Task: estimate the DFT-r2SCAN result for Mn4Fe3ZnC2 (space group No. 166).
Answer: net spin moment 0.0 μB/atom